r²SCAN predicts that Al4Nb12SiC6P (P-6) has a G of 113 GPa and a modulus of elasticity of 285 GPa.
r²SCAN gives a (212)-oriented Ir2RuZr surface (P4/mmm) a work function φ of 4.33 eV.
r²SCAN gives a (10-1)-oriented WFeSr2O6 surface (P2_1/c) a work function φ of 2.60 eV.
r²SCAN+rVV10 predicts that PdNiTe3 (P6_3mc) has a heat of formation of -0.26 eV per atom.
r²SCAN gives a (130)-oriented GaTa3N surface (Cmcm) (remark: on (130), with the saddle 0.31 eV below the gas) a dissociative adsorption barrier of gas-phase H2O (r2SCAN) of 0.00 eV.
r²SCAN+rVV10 gives AlAgSiSe4 (I-4) a bulk modulus K of 39 GPa.
r²SCAN gives Pd3Th3Sb4 (I-43d) a crystallographic density D_x of 10.24 g/cm^3, an energy relative to competing phases of -178 meV atom⁻¹ and an atomization energy per atom of 5.17 eV per atom.
r²SCAN+rVV10 gives Th3N4 (R-3m) a G of 55 GPa and a modulus of elasticity of 147 GPa.
DD-r²SCANH with spin-orbit coupling predicts that GaO (Pbca) has a calculated bandgap energy of 4.06 eV.
r²SCAN+rVV10 gives CsRbSH2Se (P2_1) a crystallographic density D_x of 3.19 g/cm^3 and an atomization energy per atom of 2.89 eV per atom.
r²SCAN predicts that BeMgSe2 (I-42d) has an average volume per atom of 21.3 Å³ per atom.
r²SCAN+rVV10 gives scheelite-type PuGeO4 a heat of formation of -2.71 eV per atom.